First-principles data

We ran scalar-relativistic CCSD(T) on a pair of neutral Ar and Sb atoms in vacuum (lowest electronic state found, relative to the separate atoms) (remark: not checked against measurements) and found that its interaction energy (1.5 Å apart) is 25.84 eV, its interaction energy (1.6 Å apart) is 17.96 eV, its interaction energy (1.8 Å apart) is 8.992 eV, its interaction energy (2 Å apart) is 4.875 eV, its interaction energy (2.2 Å apart) is 2.987 eV and its interaction energy (2.4 Å apart) is 2.127 eV.
We ran scalar-relativistic Hartree-Fock on a pair of neutral Al and Ru atoms in vacuum (lowest electronic state found, relative to the separate atoms) (remark: not checked against measurements) and found that its interaction energy (1.8 Å apart) is 2.682 eV and its interaction energy (2 Å apart) is 0.852 eV.